1. HfTiN2O (I4mm), -0.8% biaxial strain in the (110) plane: HSE06 hybrid DFT calculated bandgap 2.1 eV